{"formula": "Sc3C2F", "sg": "P-3m1, trigonal", "case": "P-3m1 order with 17% unlike pairs", "xc": "r2SCAN meta-GGA", "density [g/cm³]": 3.669, "mean distance to the nearest neighbour [Å]": 2.329, "lattice constant a [Å]": 3.277, "lattice constant c [Å]": 17.31}
{"formula": "nickel chlorostannate (NiSnCl6)", "sg": "R3, rhombohedral", "xc": "rev-vdW-DF2", "density [g/cm³]": 3.416, "mean distance to the nearest neighbour [Å]": 2.402, "lattice constant a [Å]": 6.149, "lattice constant c [Å]": 17.38, "mean distance from the Cl site to its 2 nearest neighbours [Å]": 2.432}
{"formula": "ZnPbS2", "sg": "P3m1, trigonal", "xc": "DFT (PBEsol)", "density [g/cm³]": 5.505, "mean distance to the nearest neighbour [Å]": 2.440, "lattice constant a [Å]": 3.870, "lattice constant c [Å]": 7.832, "mean distance from the Zn site to its 4 nearest neighbours [Å]": 2.344}
{"formula": "CdPb2S2Se", "sg": "P3m1, trigonal", "xc": "DFT (PBEsol)", "density [g/cm³]": 7.614, "mean distance to the nearest neighbour [Å]": 2.847, "lattice constant a [Å]": 4.104, "lattice constant c [Å]": 10.02, "mean distance from the Cd site to its 6 nearest neighbours [Å]": 2.785}